Computed values

formula; space group; theory; result
Tl₄Au₅Te₄; P1̄, no. 2; DFT-PBEsol; "ρ 10.62 g/cm³; Fermi-level density of states 0.17 per eV per atom"
CuCoF₆; C2, no. 5; r²SCAN+U; "ρ 4.54 g/cm³; formation energy with respect to competing phases 20 meV/atom"
KNiPS4; P42/mnm; r²SCAN+rVV10; "ρ 2.38 g/cm³; formation energy with respect to competing phases 19 meV/atom; atomisation energy per atom 3.81 eV per atom"
CsVBr₃; P6₃/mmc, no. 194; r²SCAN+U; "ρ 4.33 g/cm³; formation energy with respect to competing phases -70 meV/atom"